Computed values

| compound | symmetry | case | functional | remark | result |
|---|---|---|---|---|---|
| LuYNi<sub>4</sub>Si<sub>4</sub> | C2/m | ε<sub>biax</sub> = -1.5% in the (001) plane | PBE | - | density of states within about 0.2 eV of the Fermi level 0.607 states/eV per atom; energy relative to the unstrained cell 5.698 meV/atom; mean in-plane stress, positive in tension -4.367 GPa |
| CoPtPdNi | Cmmm | +1% uniaxial strain along [001] | PBE | - | density of states within about 0.2 eV of the Fermi level 1.270 states/eV per atom; spin polarisation near the Fermi level -62.49 %; largest spin moment on one atom 1.948 μB; energy relative to the unstrained cell 1.125 meV/atom; uniaxial stress, positive in tension 2.486 GPa |
| HfTa2C2Si | P-3m1 | - | LAK | - | density of states within about 0.2 eV of the Fermi level 0.544 states/eV per atom |
| AuCuNiSn | F-43m | - | PBEsol | - | density of states within about 0.2 eV of the Fermi level 0.466 states/eV per atom; mean Fermi velocity 7.080 10⁵ m/s |
| Li3Ag | Fm-3m | +1.6% biaxial strain in the (001) plane | LDA | - | density of states within about 0.2 eV of the Fermi level 0.375 states/eV per atom; mean Fermi velocity 7.434 10⁵ m/s |
| Ag2In2Si | Cm | - | PBEsol | doubtful: the k-mesh, or the interpolation on it, may be too coarse | density of states within about 0.2 eV of the Fermi level 0.366 states/eV per atom |
| HfSe<sub>2</sub> (hafnium diselenide) | P6<sub>3</sub>/mmc | - | r2SCAN | doubtful | density of states within about 0.2 eV of the Fermi level 0.072 states/eV per atom |
| Hf<sub>3</sub>Cu<sub>4</sub>Ge<sub>2</sub> | P-62m | +2.4% uniaxial strain parallel to [11-20] | PBE | - | density of states within about 0.2 eV of the Fermi level 0.373 states/eV per atom |